Calculated properties

[SevenNet-0 (machine-learned potential)] NiZnInAs (#156): lowest optical phonon at the zone centre (negative if imaginary) = 94.25 cm⁻¹
[PET-OMat-S (machine-learned potential)] PtIr3Si4 (#99): lowest optical phonon at the zone centre (negative if imaginary) = 59.50 cm⁻¹
[PBEsol] TlAuO (#67): lowest optical phonon at the zone centre (negative if imaginary) = -45.84 cm⁻¹
[MACE-MPA-0 (machine-learned potential)] Lu2CuS4 (#139): lowest optical phonon at the zone centre (negative if imaginary) = -164.3 cm⁻¹